{"formula": "Pb2ZrTiO6 (lead zirconium titanium oxide)", "sg": "R3m, no. 160", "case": "point defect Sr_Pb, substitutional site 3a, coordination number 9 with O ligands, mean bond length at the site 2.77 Å", "xc": "r²SCAN", "remark": "this charge state isn't settled", "Bader charge of the Sr atom (defect charge +4) [e]": 1.67, "Bader charge of the Sr atom (defect charge 0) [e]": 1.64}
{"formula": "3R-MoS2", "case": "point defect Sr_Mo", "xc": "r²SCAN+rVV10", "Bader charge of the Sr atom (defect charge -1) [e]": 1.29, "Bader charge of the Sr atom (defect charge -2) [e]": 1.27}